Task: estimate the r²SCAN+rVV10 result for Cl-adsorbed diamond(100) (θ = 15.8 Cl/nm², clean starting surface: 2×1, symmetric dimers) (periodic surface cell, 1.01 nm² in area) (remark: a rebuilt layer, which a real surface needn't reach; r2SCAN+rVV10's magnetism here may be an artefact).
Answer: Q_Bader (mean, before modification) of surface C that ends up bonded to 1 added Cl 0.01 e, Q_Bader (mean, after modification) of surface C bonded to 1 added Cl 0.12 e, mean C–C back-bond length before modification, for back bonds that stay intact, surface C bonded to 1 of the added Cl 1.511 angstrom and mean C–C back-bond length after modification, intact back bonds of surface C bonded to 1 added Cl 1.533 angstrom

Q: What does r²SCAN+rVV10 give for 4H-SiC(0001), with one H on each top Si atom, after replacing 1.0 H per nm² by Cl (0.98 nm² cell) (remark: on the hexagonally stacked one of this polytype's two terraces)?
A: The Q_Bader (mean, before modification) of surface Si that ends up bonded to 1 added Cl is 2.87 e, the Q_Bader (mean, after modification) of surface Si bonded to 1 added Cl is 2.93 e, the initial mean bond distance to back-bonded C neighbours, intact bonds, for surface Si that takes up 1 added Cl is 1.879 angstrom and the final mean length of surviving Si–C back bonds at surface Si coordinated by 1 added Cl is 1.868 angstrom.

Task: estimate the r²SCAN+rVV10 result for the (010) face of orthorhombic NiSi (Pnma, b shortest), initially bare, with oxygen adsorbed at an areal density of 14.2 atoms nm⁻² (periodic surface cell, 1.13 nm² in area) (remark: a rebuilt layer, which a real surface needn't reach; the starting surface has a lower form).
Answer: mean q_Bader(Si) before modification, lifted surface Si bonded to 4 added O atoms 0.30 e and post-modification mean Bader charge, lifted surface Si bonded to 4 added O 3.34 e

Q: What does r²SCAN+rVV10 give for a-TiO2(001) (a = anatase), initially bare, with 5.5 O per nm² each replaced by 2 Cl (periodic surface cell, 1.28 nm² in area) (remark: a rebuilt layer, which a real surface needn't reach; the starting surface has a lower form)?
A: The mean q_Bader(Ti) before modification, lifted surface Ti bonded to 3 added Cl atoms is 2.29 e, the post-modification mean Bader charge, lifted surface Ti bonded to 3 added Cl is 2.13 e, the average length of the intact Ti–O back bonds before surface modification (lifted surface Ti bonded to 3 added Cl) is 2.195 angstrom and the avg. Ti–O backbond length, post-modification (intact bonds only, raised surface Ti with 3 added Cl attached) is 1.791 angstrom.

Q: What does r²SCAN+rVV10 give for an amorphous Si2N2O surface carrying 1.7 NH2, 3.4 OH and 3.4 NH per nm², with 3.4 HF per nm² adsorbed (periodic surface cell, 1.18 nm² in area) (remark: a rebuilt layer, which a real surface needn't reach; one patch of a glass that a learned potential made; the starting surface has a lower form)?
A: The mean q_Bader(O) before modification, lifted surface O bonded to 1 added H atoms is -1.69 e and the post-modification mean Bader charge, lifted surface O bonded to 1 added H is -1.47 e.

Q: What does r²SCAN+rVV10 give for ZrN(100), starting from the clean surface, with 7.2 N per nm² each exchanged for 2 O (periodic surface cell, 0.84 nm² in area) (remark: a rebuilt layer, which a real surface needn't reach)?
A: The Q_Bader (mean, before modification) of surface Zr that ends up bonded to 1 added O is 1.91 e, the Q_Bader (mean, after modification) of surface Zr bonded to 1 added O is 2.06 e, the initial mean bond distance to back-bonded N neighbours, intact bonds, for surface Zr that takes up 1 added O is 2.288 angstrom and the final mean length of surviving Zr–N back bonds at surface Zr coordinated by 1 added O is 2.281 angstrom.

Q: What does r²SCAN+rVV10 give for tetragonal SrTiO3(001) in a reconstructed, hydroxylated SrO-terminated form with OH shared between two Sr and lattice OH, after Cl substitution of 5.0 OH nm⁻² (periodic surface cell, 1.21 nm² in area) (remark: a rebuilt layer, which a real surface needn't reach)?
A: The Q_Bader (mean, before modification) of surface Sr that ends up bonded to 2 added Cl is 1.63 e, the Q_Bader (mean, after modification) of surface Sr bonded to 2 added Cl is 1.62 e, the initial mean bond distance to back-bonded O neighbours, intact bonds, for surface Sr that takes up 2 added Cl is 2.626 angstrom and the final mean length of surviving Sr–O back bonds at surface Sr coordinated by 2 added Cl is 2.647 angstrom.

Q: What does r²SCAN+rVV10 give for initially bare Ru(10-10), after adsorbing 26.2 F per nm² (0.92 nm² cell) (remark: a rebuilt layer, which a real surface needn't reach; its electronic state is in doubt; r2SCAN+rVV10's magnetism here may be an artefact)?
A: The mean q_Bader(Ru) before modification, lifted surface Ru bonded to 6 added F atoms is -0.04 e, the post-modification mean Bader charge, lifted surface Ru bonded to 6 added F is 2.04 e, the mean Ru–Ru back-bond length before modification (intact bonds, lifted surface Ru bonded to 6 added F) is 2.697 angstrom and the bond length d_avg after modification (unbroken backbonds to Ru neighbors, lifted surface Ru coordinated to 6 added F) is 3.069 angstrom.

Q: What does r²SCAN+rVV10 give for Ag(100) slab, initially bare, with F surface coverage of 0.8 atoms per square nanometre (periodic surface cell, 1.33 nm² in area)?
A: The Q_Bader (mean, before modification) of surface Ag that ends up bonded to 1 added F is -0.02 e, the Q_Bader (mean, after modification) of surface Ag bonded to 1 added F is 0.14 e, the mean Ag–Ag back-bond length before modification, for back bonds that stay intact, surface Ag bonded to 1 of the added F is 2.870 angstrom and the mean Ag–Ag back-bond length after modification, intact back bonds of surface Ag bonded to 1 added F is 2.891 angstrom.

Q: What does r²SCAN+rVV10 give for NiAl(110) slab, initially bare, with O surface coverage of 8.7 atoms per square nanometre (periodic surface cell, 0.92 nm² in area) (remark: a rebuilt layer, which a real surface needn't reach)?
A: The Q_Bader (mean, before modification) of surface Al that ends up bonded to 1 added O is 1.51 e.